{"compound": "MgCd6Te7", "space_group": "Cm", "system": "Sb-on-Cd substitution (site 3 of 3), on 1 of 12 sublattice sites", "method": "r2SCAN+D3(BJ)", "net spin moment of the cell [μB]": 1, "largest spin moment on one atom [μB]": 0.421}
{"compound": "Ti5Ge", "space_group": "Cmmm", "system": "(100) slab, 5.8-Å-thick slab", "method": "PBEsol", "calculated band gap [eV]": 0.00}
{"compound": "Sc2HfNiCu2Al3", "space_group": "Amm2", "system": "(010) slab, 12.0-Å-thick slab", "method": "PBEsol", "surface energy [J/m²]": 1.91}
{"compound": "CsSnSb", "space_group": "P3m1", "system": "Te-on-Sb substitution, on 1 of 9 sublattice sites", "method": "PBE0", "remark": "doubtful", "net spin moment of the cell [μB]": 1}
{"compound": "PbMgSnSe3", "space_group": "C2", "method": "HSE06", "volume [Å³ per atom]": 25.9}
{"compound": "SrAuIn", "space_group": "Pnma", "system": "(010) slab, 7.1-Å-thick slab", "method": "HSE06", "work function [eV]": 3.08}
{"compound": "ordered InP0.625As0.375", "space_group": "Cm", "method": "LDA", "calculated gap between filled and empty levels [eV]": 0.022}
{"compound": "In4GeS3", "space_group": "Pmmn", "system": "(001) slab, 8.5-Å-thick slab", "method": "LDA", "density of states within about 0.2 eV of the Fermi level [states/eV per atom]": 0.187}
{"compound": "Mg2PdGa8", "space_group": "Cmmm", "system": "In substituting for Ga (site 1 of 3), 1 in 24", "method": "PBEsol", "substitution energy [eV]": 0.12}
{"compound": "Ta3WSTe7", "space_group": "Cm", "method": "rev-vdW-DF2", "remark": "doubtful: the cell's symmetry or starting geometry may have kept it from a lower structure", "density of states within about 0.4 eV of the Fermi level [states/eV per atom]": 0.626}
{"compound": "BaRhPt2Ga4", "space_group": "R-3m", "system": "Pd-on-Rh substitution, on 1 of 4 sublattice sites", "method": "HSE06", "substitution energy [eV]": 0.11}
{"compound": "In5AlAsP3Sb2", "space_group": "Pm", "method": "PET-OMAD-S (machine-learned potential)", "bulk modulus [GPa]": 55}
{"compound": "Mo2WPt6Cu2Ni", "space_group": "Amm2", "method": "PBEsol", "volume [Å³ per atom]": 14.0}
{"compound": "Ge2S3Se", "space_group": "Cm", "system": "As substituting for Se, 1 in 6", "method": "PBEsol+D3(BJ)", "remark": "doubtful: it includes the strain energy of another functional's geometry", "substitution energy [eV]": 1.36}
{"compound": "Zr3IrRhNiAl3", "space_group": "P3", "system": "neutral Al vacancy, 27-atom simulation cell, with respect to the elemental phases", "method": "HSE06", "remark": "doubtful: it includes the strain energy of another functional's geometry", "defect formation energy [eV]": 3.14}
{"compound": "In3GaTe3Se", "space_group": "Pm", "method": "HSE06+D3", "volume [Å³ per atom]": 33.6}
{"compound": "Mo2NiAl9", "space_group": "P1", "system": "neutral Mo-on-Al antisite defect (site 5 of 5), 36-atom simulation cell, with respect to the elemental phases", "method": "PBEsol", "defect formation energy [eV]": 0.67}
{"compound": "Cs2LaBiSe4", "space_group": "P2/m", "method": "r2SCAN", "energy of formation [eV per atom]": -1.50}
{"compound": "AgCuNiSn", "space_group": "Ama2", "system": "(010) slab, 8.9-Å-thick slab", "method": "MACE-MPA-0 (machine-learned potential)", "surface energy [J/m²]": 0.72}
{"compound": "B5N4P", "space_group": "I-4", "system": "(100) surface, 12.1 Å film", "method": "r2SCAN+D4", "ionization potential [eV]": 5.34}
{"compound": "Sc2C", "space_group": "P-3m1", "system": "vanadium-on-Sc substitution, on 1 of 18 sublattice sites", "method": "r2SCAN+SOC", "remark": "doubtful: it includes the strain energy of another functional's geometry", "substitution energy [eV]": 0.86}
{"compound": "Sr2MgTeO6", "space_group": "C2/m", "system": "Se-on-O substitution (5-fold site), on 1 of 24 sublattice sites", "method": "r2SCAN", "substitution energy [eV]": 5.37}
{"compound": "USiS", "space_group": "P4/nmm", "method": "HSE06", "calculated band gap [eV]": 0.00}
{"compound": "La5As4Bi", "space_group": "I4/mmm", "system": "(110) slab, 6.2-Å-thick slab", "method": "PBEsol", "work function [eV]": 3.70}
{"compound": "ordered Rb0.5K1.5NaAs", "space_group": "P3m1", "system": "neutral Na vacancy (site 1 of 2), 32-atom simulation cell, with respect to the elemental phases", "method": "HSE06", "remark": "doubtful: it includes the strain energy of another functional's geometry", "defect formation energy [eV]": 1.37}
{"compound": "Ti3Pd3Si2Ge", "space_group": "P-6", "method": "r2SCAN", "energy of formation [eV per atom]": -0.81}
{"compound": "Sc3Zr3MnBiSb", "space_group": "P-6", "method": "MACE-MPA-0 (machine-learned potential)", "bulk modulus [GPa]": 63}
{"compound": "Au4Ag4GaSn", "space_group": "C2", "method": "HSE06", "energy of formation [eV per atom]": -0.07}
{"compound": "YF3", "space_group": "P-3c1", "system": "(0001) slab, 3.5-Å-thick slab", "method": "AM05", "ionization potential [eV]": 8.17}
{"compound": "Bi3SbTe2", "space_group": "C2/c", "system": "(010) slab, 13.9-Å-thick slab", "method": "PBEsol", "mean distance to the nearest neighbour [Å]": 3.010, "distance between the film's outermost nuclei [Å]": 11.88, "shortest distance between two atoms [Å]": 2.941}
{"compound": "In2Po5", "space_group": "C2/m", "system": "nanosheet, 1 layer thick", "method": "rVV10", "energy of formation [eV per atom]": 0.05}
{"compound": "ordered LiAl0.25Ga0.75Se2", "space_group": "I-4m2", "method": "PET-MAD-S 1.6 (machine-learned potential)", "volume [Å³ per atom]": 23.1}